Calculated properties

MoO2Cl2 adsorbed on a full inhibitor layer of CF3COOH (bound by CF3COOH + OH* → C2O2F3* + H2O; 3.4 per nm²), less one molecule per cell, on amorphous SiO₂ surface with an OH density of 4.1 nm⁻² (at a gas pressure of 10 Pa, in a 1.45 nm² simulation cell) was studied in transition-state theory on HSE06-D3(BJ)//r²SCAN+rVV10 (remark: not checked against measurements; one patch of a glass that a learned potential made; the slab has a lower form; with estimated vibrations), where its log10(θ) at adsorption-desorption equilibrium for the intact molecule, 400 °C, reactions ignored equals -7.6.